According to transition-state theory on rev-vdW-DF2//r2SCAN+rVV10, the reaction O-H* + Mo(cht)(CO)3 → O-Mo(CO)3(cht·H)* (Mo(cht)(CO)3 = tricarbonyl(cycloheptatriene)molybdenum) at a full inhibitor layer of (dimethylamino)trimethylsilane (bound by SiMe3(NMe2) + H* → SiC3H9* + C2H7N; 2.8 per nm²), less one molecule per cell, on a-SiO$_{2}$ with a surface OH coverage of 4.1 per nm² (1.45 nm² cell, gas at 10 Pa) (remark: not checked against measurements; from a constrained structure, not a true saddle; one patch of a glass that a learned potential made; the product can fall back, so it assumes a further step that takes 1 s; the slab has a lower form; with estimated vibrations) has a log10 of net reaction events per site per second at 150 °C, disregarding competing reactions of -15.7, a log10 of net reaction events per site per second at 250 °C, disregarding competing reactions of -15.4 and a log10 of net reaction events per site per second at 350 °C, disregarding competing reactions of -15.2.
At the transition-state theory on rev-vdW-DF2//r2SCAN+rVV10 level, the reaction HfCpCl3 → C5H4Cl3Hf* + H* (by C-H scission; HfCpCl3 = trichloro(cyclopentadienyl)hafnium) at a full inhibitor layer of aniline (bound by aniline → C6H6N* + ½ H2; 1.9 per nm²) on bare Ru(0001) surface (1.57 nm² cell, gas at 10 Pa) (remark: not checked against measurements; assumes that the H is carried off; with estimated vibrations) shows a log10 of net reaction events per site per second at 150 °C, disregarding competing reactions of 1.2, a log10 of net reaction events per site per second at 250 °C, disregarding competing reactions of 3.4 and a log10 of net reaction events per site per second at 350 °C, disregarding competing reactions of 4.0.
According to transition-state theory on optB88-vdW//r2SCAN+rVV10, the reaction Ru(tmm)(CO)3 → Ru(tmm)(CO)2* + CO (Ru(tmm)(CO)3 = tricarbonyl(trimethylenemethane)ruthenium) at a full inhibitor layer of bis(dimethylamino)dimethylsilane (bound by SiMe2(NMe2)2 + H* → SiC4H12N* + C2H7N; 1.8 per nm²) on a-Al$_{2}$O$_{3}$ with a surface OH coverage of 7.2 per nm² (1.11 nm² cell, gas at 10 Pa) (remark: not checked against measurements; from a constrained structure, not a true saddle; one patch of a glass that a learned potential made; the slab has a lower form; with estimated vibrations) has a log10 of net reaction events per site per second at 150 °C, disregarding competing reactions of -21.6, a log10 of net reaction events per site per second at 250 °C, disregarding competing reactions of -17.5 and a log10 of net reaction events per site per second at 350 °C, disregarding competing reactions of -14.7.
According to transition-state theory on optB88-vdW//r2SCAN+rVV10, the reaction Ru(tmm)(CO)3 → Ru(tmm)(CO)2* + CO* (Ru(tmm)(CO)3 = tricarbonyl(trimethylenemethane)ruthenium) at a full inhibitor layer of pyrrole (bound by pyrrole → C4H4N* + ½ H2; 3.9 per nm²) on clean (100) surface of TiN (1.78 nm² cell, gas at 10 Pa) (remark: not checked against measurements; from a constrained structure, not a true saddle; the inhibitors move aside, over an unknown barrier; the product can fall back, so it assumes a further step that takes 1 s; with estimated vibrations) has a log10 of net reaction events per site per second at 150 °C, disregarding competing reactions of -18.4, a log10 of net reaction events per site per second at 250 °C, disregarding competing reactions of -17.5 and a log10 of net reaction events per site per second at 350 °C, disregarding competing reactions of -16.8.
According to transition-state theory on rev-vdW-DF2//r2SCAN+rVV10, the reaction Ru(tmm)(CO)3 → Ru(tmm)(CO)2* + CO (Ru(tmm)(CO)3 = tricarbonyl(trimethylenemethane)ruthenium) at a full inhibitor layer of acetylacetone (enol) (bound by Hacac + OH* → C5H7O2* + H2O; 3.3 per nm²), less one molecule per cell, on a-HfO$_{2}$ with a surface OH coverage of 6.7 per nm² (1.19 nm² cell, gas at 10 Pa) (remark: not checked against measurements; from a constrained structure, not a true saddle; one patch of a glass that a learned potential made; with estimated vibrations) has a log10 of net reaction events per site per second at 150 °C, disregarding competing reactions of -25.5, a log10 of net reaction events per site per second at 250 °C, disregarding competing reactions of -20.8 and a log10 of net reaction events per site per second at 350 °C, disregarding competing reactions of -17.5.
According to transition-state theory on optB88-vdW//r2SCAN+rVV10, the reaction N-H* + Hf(MeCp)2Me2 → N-Hf(MeCp)2Me* + CH4 (Hf(MeCp)2Me2 = dimethylbis(methylcyclopentadienyl)hafnium) at a full inhibitor layer of acetic acid (bound by AcOH + NH2* → C2H3O2* + NH3; 4.3 per nm²), less one molecule per cell, on a-Si$_{3}$N$_{4}$ slab terminated by NH$_{2}$ (4.3 nm⁻²) and NH (4.3 nm⁻²) (1.16 nm² cell, gas at 10 Pa) (remark: not checked against measurements; crowded by its periodic images; its edge-sharing tetrahedra may be unusually reactive; one patch of a glass that a learned potential made; the slab has a lower form; with estimated vibrations) has a log10 of net reaction events per site per second at 150 °C, disregarding competing reactions of -11.0, a log10 of net reaction events per site per second at 250 °C, disregarding competing reactions of -9.4 and a log10 of net reaction events per site per second at 350 °C, disregarding competing reactions of -8.3.
At the transition-state theory on rev-vdW-DF2//r2SCAN+rVV10 level, the reaction Mo(C6H6)2 → Mo(C6H6)* + C6H6* at a full inhibitor layer of butanethiol (bound by BuSH → C4H9* + S* + ½ H2; 2.7 per nm²) on bare W(110) surface (1.48 nm² cell, gas at 10 Pa) (remark: not checked against measurements; a by-product's leaving isn't counted; a spectator ligand has slipped on or left its metal; a structure isn't fully relaxed; from a constrained structure, not a true saddle; the inhibitors move aside, over an unknown barrier; with estimated vibrations) shows a log10 of net reaction events per site per second at 150 °C, disregarding competing reactions of -16.4, a log10 of net reaction events per site per second at 250 °C, disregarding competing reactions of -13.5 and a log10 of net reaction events per site per second at 350 °C, disregarding competing reactions of -11.6.
According to transition-state theory on rev-vdW-DF2//r2SCAN+rVV10, the reaction Hf(NMe2)4 → C8H23HfN4* + H* (by C-H scission; Hf(NMe2)4 = tetrakis(dimethylamido)hafnium) at a full inhibitor layer of aniline (bound by aniline → C6H6N* + ½ H2; 2.6 per nm²), less one molecule per cell, on bare Mo(110) surface (1.54 nm² cell, gas at 10 Pa) (remark: not checked against measurements; assumes that the H is carried off; with estimated vibrations) has a log10 of net reaction events per site per second at 150 °C, disregarding competing reactions of 0.1, a log10 of net reaction events per site per second at 250 °C, disregarding competing reactions of -1.1 and a log10 of net reaction events per site per second at 350 °C, disregarding competing reactions of -1.9.
According to transition-state theory on r2SCAN+rVV10, the reaction CF3C2H4SH → C3H4F3S* + H* (by C-H scission) on bare Cu(111) surface (0.88 nm² cell, gas at 10 Pa) (remark: this method missed its lab check on sticking probabilities; assumes that the H is carried off; with estimated vibrations) has a log10 of net reaction events per site per second at 150 °C, disregarding competing reactions of -4.7, a log10 of net reaction events per site per second at 250 °C, disregarding competing reactions of -3.9, a log10 of net reaction events per site per second at 350 °C, disregarding competing reactions of -3.3 and a log10 of net reaction events per site per second at 450 °C, disregarding competing reactions of -2.9.